First-principles data

a free-standing (100) film of 6 cation layers cut from antipolar orthorhombic (Pbca) ZrO2, indexed on a 10.1 × 5.3 × 5.1 Å cell, with 1 NH3 taken up on each face per 27 Å² cell | PBEsol on r2SCAN+rVV10 geometries (remark: not checked against measurements; the bare film is only metastable) | reaction energy per NH3 taken up by the bare film (negative if exothermic) -1.421 eV
amorphous Ta2O5 surface at a coverage of 4.7 OH per nm², Cl atom (in Cl3Si; bonded to Si; one of 3 alike) of reacted SiCl4 (split into Cl3Si (on O) and Cl (with no bond to the surface)), adsorption density 0.79 nm⁻² | r2SCAN on r2SCAN+rVV10 geometries (remark: one small patch, and a learned potential made the glass; the surface is metastable, as it has a lower form; other products may be lower) | ground-state Bader charge of Cl -0.74 e | atoms-in-molecules (AIM) charge on Cl with the core vacancy present and its charge counted 0.03 e | Bader electron gain ΔN of the adsorbate in response to core ionization (overestimates the transferred charge) 0.10 | highest minus lowest initial-state Cl 2p3/2 core-level shift (CLS) among like atoms 0.21 eV
substitutional N on the O site near the interface of Al2O3 on GaN(0001), 4.6 Å inside the a-Al2O3 layer, measured from interface 2 with the N-face (000-1) of GaN, site bonded to 3 Al atoms | r2SCAN (remark: one site in one model; the same calculation in HSE06 missed its lab check) | ε(+1/0) − E_VBM, GaN 0.35 eV | ε(0/-1) − E_VBM, GaN 1.17 eV
wurtzite GaN in P63mc, Ca on Ga's site next to Fe on Ga's site, charge 0, spin 2, about Cs symmetry, nucleus: Ga with 4 N at 1.94 to 1.97 Å, 3.16 Å from the atom with the most spin, mean of 2 alike | r2SCAN on HSE06 geometries (remark: the isotropic part lacks core polarization; in a test radical the isotropic part was over 25% off the all-electron value) | isotropic hyperfine parameter a(⁶⁹Ga) 10.8 MHz | b(⁶⁹Ga) (axial hf term, A∥ = a + 2b) 1.20 MHz
Au adatom on V(110) | RPBE (remark: the same calculation in r2SCAN+rVV10 missed its lab check on metal adatoms; the slab's magnetism may be an artefact) | adsorption energy referenced to the isolated gas-phase atom (negative if bound) -3.579 eV
Si2N2O in Cmc21, N on O's site, net spin 1 μB at charge 0 and 0 μB at charge -1 | r2SCAN (remark: such values missed their lab check) | energy released on relaxing charge state 0 from the equilibrium geometry of charge state -1 to its own 0.92 eV | Huang–Rhys factor in charge state 0, starting from the geometry of charge state -1 15 | 1D effective phonon energy ħΩ, charge 0, 0/-1 CCD 51 meV | energy released on relaxing charge state -1 from the equilibrium geometry of charge state 0 to its own 1.05 eV | Huang–Rhys factor in charge state -1, starting from the geometry of charge state 0 18 | 1D effective phonon energy ħΩ, charge -1, 0/-1 CCD 50 meV
AlN, nearest-neighbor V_Al–S_N pair, charge +1, spin 3/2, about Cs symmetry, nucleus: N with 3 Al at 1.88 to 1.90 Å, with the most spin, mean of 3 alike | r2SCAN on HSE06 geometries (remark: the ground state is unsure; in a test radical the isotropic part was over 25% off the all-electron value) | isotropic hyperfine parameter A_iso of ¹⁴N 17.1 MHz | axial part b of the ¹⁴N hyperfine interaction (A∥ = a_iso + 2b) 12.3 MHz
gas-phase ligand exchange Ti(N(CH3)2)2Cl2 + Al(CH3)3 → Ti(N(CH3)2)2(CH3)Cl + Al(CH3)2Cl | ωB97X-D3(BJ) | entropy of reaction at 298 K and 1 bar 6.6 J/(mol K) | zero-point energy correction to the reaction enthalpy -0.2 kJ/mol